Calculated properties

Crystal  Case  Theory  Remark  Hf Bader charge (ground state) [e]  Final-state partial charge on Hf from Bader analysis, including the charge of the core hole [e]
bare m-HfO2(-111) surface  surface Hf atom (bonded to 6 O, and to N of the adsorbate; 0.8 Å below the adsorbate-free surface's top heavy atom) beside intact adsorbed SiMe2(NMe2)2, surface concentration Γ = 0.76 nm⁻²  r²SCAN on r²SCAN+rVV10 geometries  at best metastable, as a reacted form is lower  2.63  2.76